Calculated properties

Task: estimate the GGA-PBEsol result for CsRbZn2P2 (space group P-3m1) (remark: doubtful).
Answer: static dielectric constant 12.9

Task: estimate the r2SCAN meta-GGA result for Mg₄Te₃Se (space group #25).
Answer: static dielectric constant 7.2

Q: What does r2SCAN meta-GGA give for LiCd₂AlSe₄ (space group #82)?
A: The static dielectric constant is 8.6.

Task: estimate the GGA-PBEsol result for Zr₃TiO₈ (space group #215) (+1.6% (001) biaxial strain, out-of-plane dimension fixed).
Answer: static dielectric constant 33.0

Task: estimate the GGA-PBEsol result for Ba₄CaTe₅ (space group #166).
Answer: static dielectric constant 12.9

Task: estimate the r2SCAN meta-GGA result for KNa₄CuO₂Se (space group #123) (-3% uniaxial strain parallel to [001]).
Answer: static dielectric constant 7.1

Q: What does GGA-PBEsol give for Mg₂SnGeO₆ (space group #146)?
A: The static dielectric constant is 11.0.

Task: estimate the r2SCAN meta-GGA result for Sn₃GeO₈ (space group #115) ((110) plane strained biaxially by +1%).
Answer: static dielectric constant 15.0

Q: What does r2SCAN meta-GGA give for Rb₂CaThO₄ (space group #10) (+3.6% (010) biaxial strain, out-of-plane dimension fixed)?
A: The static dielectric constant is 17.8.

Q: What does r2SCAN meta-GGA give for PdF₄ (space group #43) (+2.4% (001) biaxial strain, out-of-plane dimension fixed) (remark: doubtful)?
A: The static dielectric constant is 4.9.

Q: What does GGA-PBEsol give for Mg₂AsH (space group #166)?
A: The static dielectric constant is 12.3.

Q: What does GGA-PBEsol give for MgCd₃SeS₃ (space group #38) (remark: doubtful)?
A: The static dielectric constant is 9.3.

Task: estimate the GGA-PBEsol result for LaScIn₂O₆ (space group #148) (-1.6% uniaxial strain parallel to [112̄0]).
Answer: static dielectric constant 16.1

Task: estimate the r2SCAN meta-GGA result for CsScTe₂ (space group #15).
Answer: static dielectric constant 8.2

Q: What does r2SCAN meta-GGA give for Lu₃TaO₇ (space group #20)?
A: The static dielectric constant is 22.1.

Task: estimate the r2SCAN meta-GGA result for Sr₃Ti₂ZrO₉ (space group #164) ((0001) plane strained biaxially by -1.2%).
Answer: static dielectric constant 210.1

Task: estimate the r2SCAN+D3(BJ)-ATM result for NaO (space group #187).
Answer: static dielectric constant 6.0

Task: estimate the r2SCAN meta-GGA result for Sn₇PbO₁₂ (space group #1) (remark: doubtful).
Answer: static dielectric constant 19.0

Task: estimate the GGA-PBEsol result for Ra2YSbO6 (space group Immm) (on the lattice of Ra2YBiO6).
Answer: static dielectric constant 26.9

Q: What does GGA-PBEsol give for CsAuBr₆ (space group #148) (remark: doubtful)?
A: The static dielectric constant is 11.2.

Q: What does LDA+U give for ZnCdTe2 (space group Pmc21) (remark: doubtful)?
A: The static dielectric constant is 11.0.

Q: What does r2SCAN meta-GGA give for ZnCd₃STe₃ (space group #8) (remark: doubtful)?
A: The static dielectric constant is 10.7.

Q: What does r2SCAN meta-GGA give for SrCaSSe (space group #160)?
A: The static dielectric constant is 10.8.

Task: estimate the GGA-PBEsol result for RbHS (space group #160) (at 3 GPa).
Answer: static dielectric constant 5.8

Q: What does r2SCAN meta-GGA give for CaF₂ (space group #225) (+2% uniaxial strain parallel to [110])?
A: The static dielectric constant is 7.4.
Experiment gives unstrained CaF2 (Fm-3m) a static permittivity of 6.8 (at 100 kHz).

Q: What does r2SCAN meta-GGA give for La₂YScO₆ (space group #187)?
A: The static dielectric constant is 19.9.

Task: estimate the r2SCAN+D3(BJ) result for YGa₃N₄ (space group #25).
Answer: static dielectric constant 11.5

Q: What does r2SCAN+D4 give for Al₂Se₅ (space group #87)?
A: The static dielectric constant is 21.5.

Task: estimate the GGA-PBEsol result for KCuC₂ (space group #123).
Answer: static dielectric constant 6.6

Q: What does GGA-PBEsol give for BeHgZn2S4 (space group R3m) (-1.5% uniaxial strain along [1-100]) (remark: doubtful)?
A: The static dielectric constant is 11.3.

Task: estimate the GGA-PBEsol result for Ba₃SSe₂ (space group #164).
Answer: static dielectric constant 14.0

Task: estimate the SG4 result for K₂InGaH₄ (space group #38) (remark: doubtful).
Answer: static dielectric constant 10.6